Calculated properties

* HfV$_2$H$_4$ in I4$_1$/a: optB88-vdW density of states within about 0.4 eV of the Fermi level 0.506 states/eV per atom
* Co2AlSi2 in P-3m1, V substituting for Al, 1 in 6: HSE06 hybrid DFT density of states within about 0.4 eV of the Fermi level 0.183 states/eV per atom
* Ba$_2$AgO$_3$ in Immm, $\mathrm{Sb_{Ag}}$ defect, 1 of 5 replaced: HSE06 hybrid DFT density of states within about 0.4 eV of the Fermi level 0.094 states/eV per atom
* PtSSe in P3m1: optB88-vdW density of states within about 0.4 eV of the Fermi level 0.158 states/eV per atom
* Pd$_2$Ni$_3$PtSi$_4$ in Amm2: DFT-LDA density of states within about 0.4 eV of the Fermi level 0.196 states/eV per atom
* ordered Hf$_{3.5}$Ti$_{0.5}$CN in Pmm2, $\mathrm{W_{Hf}}$ defect (site 4 of 5), 1 of 21 replaced: HSE06 hybrid DFT density of states within about 0.4 eV of the Fermi level 0.345 states/eV per atom
* Ag$_7$Cu$_2$ in C2/m: GGA-PBEsol density of states within about 0.4 eV of the Fermi level 0.266 states/eV per atom, shear modulus (Hill average) 35.47 GPa, Young's modulus (Hill average) 97.28 GPa, Poisson's ratio (Hill average) 0.371, longitudinal speed of sound in a polycrystal 4.061 km/s, transverse speed of sound in a polycrystal 1.838 km/s
* Zr$_4$C$_2$NO in Cmmm: BEEF-vdW density of states within about 0.4 eV of the Fermi level 0.293 states/eV per atom, shear modulus (Hill average) 146.8 GPa, Young's modulus (Hill average) 360.4 GPa, Poisson's ratio (Hill average) 0.227, longitudinal speed of sound in a polycrystal 7.787 km/s, transverse speed of sound in a polycrystal 4.626 km/s
* Ti$_3$AlN$_2$ MAX phase, $\mathrm{Bi_{Ti}}$ defect (6-fold site), 1 of 24 replaced: GGA-PBEsol density of states within about 0.4 eV of the Fermi level 0.478 states/eV per atom
* SrPd$_6$Sb$_4$ in P$\bar{6}$m2, $\mathrm{V_{Pd}}$ (q = 0) defect (11-fold site), supercell of 33 atoms: GAM density of states within about 0.4 eV of the Fermi level 0.505 states/eV per atom
* In$_4$Al$_4$S$_7$I in P1, dopants close together: r2SCAN meta-GGA density of states within about 0.4 eV of the Fermi level 0.055 states/eV per atom
* ZrNi$_5$Zn$_7$ in C2, $\mathrm{V_{Zn}}$ (q = 0) defect (next to 5 Ni, 8 Zn and 1 Zr), supercell of 26 atoms: GGA-PBEsol density of states within about 0.4 eV of the Fermi level 0.593 states/eV per atom